| Compound | Space group | Case | Functional | Remark | Result |
|---|---|---|---|---|---|
| alpha-quartz SiO₂ | P3₂21, no. 154 | F-for-O substitution neighboring a Sn-for-Si substitution (F_O–Sn_Si), C1-symmetric defect with net charge +1 | r2SCAN | - | bond length F-Si (at the defect) 1.589 Å; net spin moment 0 μB |
| bare Si(100) in the p(2×2) buckled-dimer reconstruction | - | F atom (bonded to Si; one of 2 alike) of intact adsorbed SiF2, at a coverage of 0.85/nm² | r2SCAN+rVV10 | - | bond length F-Si 1.59 Å; height above the adsorbate-free surface's top heavy atom 2.7 Å |
| bare NiSi (010) substrate (Pnma axes, b < a, c) | - | F atom (in F3Si; bonded to Si; one of 3 alike) of reacted SiF4 (split into F3Si (on Si) and F (on Si)), at a coverage of 0.89/nm² | r2SCAN+rVV10 | the thin slab distorts; the surface is metastable, as it has a lower form; other products may be lower | bond length F-Si 1.59 Å; height above the adsorbate-free surface's top heavy atom 2.5 Å |
| 4H-SiC(0001), with one OH on each top Si atom | - | F atom (bonded to Si of the surface; accepting an H bond from O) of reacted F2 (split into F (on Si) and HF (with H from the slab, with no bond to the surface)), coverage 1.02 per nm² | r2SCAN+rVV10 | an idealized termination; other products may be lower | bond length F-Si (to the surface) 1.60 Å; hydrogen-bond length from H to its acceptor (accepted from O) 1.84 Å; height above the adsorbate-free surface's top heavy atom 0.1 Å |
| amorphous Al₂O₃ with a surface OH density of 7.2 nm⁻² | - | F atom (bonded to Si; accepting an H bond from O; one of 2 alike) of intact adsorbed SiF2, at a coverage of 0.90/nm² | r2SCAN+rVV10 | one small patch, and a learned potential made the glass; the surface is metastable, as it has a lower form; a bond of the surface opens | bond length F-Si 1.65 Å; hydrogen-bond length from H to its acceptor (accepted from O) 1.97 Å; height above the adsorbate-free surface's top heavy atom 0.4 Å |
| amorphous HfO₂ with a surface OH density of 6.7 nm⁻² | - | F atom (bonded to Si) of intact adsorbed SiF4, at a coverage of 0.84/nm² | r2SCAN+rVV10 | one small patch, and a learned potential made the glass | bond length F-Si 1.63 Å; height above the adsorbate-free surface's top heavy atom 1.3 Å |
| zinc-blende SiGe | F-43m | interstitial F, an ordered alloy, charge -1, C3v symmetry | PBEsol at r2SCAN's lattice | the cell may be too small; may depend on the cell's size and k-points | bond length F-Si (at the defect) 1.912 Å |
| clean W(110) surface | - | F atom (in F3Si; bonded to Si) of reacted SiF4 (split into F3Si (on W) and F (on W)), at a coverage of 0.88/nm² | r2SCAN+rVV10 | other products may be lower | bond length F-Si 1.58 Å; height above the adsorbate-free surface's top heavy atom 3.6 Å |
| clean TiN(100) surface | - | F atom (bonded to Si, and to Ti of the surface; one of 4 alike) of intact adsorbed SiF4, at a coverage of 0.86/nm² | r2SCAN+rVV10 | - | bond length F-Si 1.68 Å; bond length F-Ti (to the surface) 2.31 Å; height above the adsorbate-free surface's top heavy atom 2.1 Å |
| bare CoSi2(111), ending in a Si-Co-Si trilayer | - | F atom (bonded to Si of the surface; one of 3 alike) of reacted ClF3 (split into Cl (on Si) and 3 × F (on Si)), coverage 0.91 per nm² | r2SCAN+rVV10 | other products may be lower | bond length F-Si (to the surface) 1.60 Å; height above the adsorbate-free surface's top heavy atom 1.4 Å |
| β-Si3N4(0001) with 6.0 NH2 and 6.0 NH per nm² | - | F atom (bonded to Si of the surface; accepting an H bond from N) of reacted XeF2 (split into Xe (with no bond to the surface), F (with no bond to the surface) and F (on Si)), coverage 0.67 per nm² | r2SCAN+rVV10 | other products may be lower | bond length F-Si (to the surface) 1.64 Å; hydrogen-bond length from H to its acceptor (accepted from N) 2.00 Å; height above the adsorbate-free surface's top heavy atom 0.0 Å |
| amorphous InGaZnO4 with 6.9 OH per nm² | - | F atom (bonded to Si, and to In of the surface) of intact adsorbed SiF4, coverage 0.86 per nm² | r2SCAN+rVV10 | one small patch, and a learned potential made the glass; the surface is metastable, as it has a lower form; a bond of the surface opens | bond length F-Si 1.82 Å; bond length F-In (to the surface) 2.22 Å; height above the adsorbate-free surface's top heavy atom -0.1 Å |